With TASK, we obtain for the (001) face of BaAuGe2 [Cmcm] (8.9 Å thick) a vacuum work function of 3.0 eV. With LAK, we obtain for C at the O position in rutile iridium dioxide (doped with 12.5% carbon) a density of states N(E) averaged over approximately E_F ± 0.4 eV of 0.441 states/eV per atom. Calculations on Cr at the Cu position in Heusler TiCu2Al (on 1 of 16 sublattice sites) with GGA-PBEsol yield a substitutional energy of 0.6 eV. Calculations on the (010) face of Fe4Co [Fmmm] (7.9 Å thick) with r2SCAN+rVV10 yield a vacuum work function of 5.0 eV. Calculations on the (11-20) face of Ca2NCl (calcium nitride chloride) [P63/mmc] (5.4 Å thick) with HISS yield a theoretical lowest direct bandgap of 1.847 eV. Calculations on Cr at the Si position in TaSi2 (tantalum disilicide) [P3212] (on 1 of 18 sublattice sites) with GGA-PBEsol yield a substitutional energy of 2.1 eV. Calculations on a neutral S vacancy (site 6 of 7) in ZrSn3S7Se [P1] (24-atom cell, chemical potentials of the pure elements) with MACE-MPA-0+D3(BJ) (machine-learned potential) yield a formation energy of 1.8 eV. Calculations on Ba2Zn4AlSn3 [P-4m2] with PET-MAD-S 1.6 (machine-learned potential) yield a volume of 25 A^3/atom.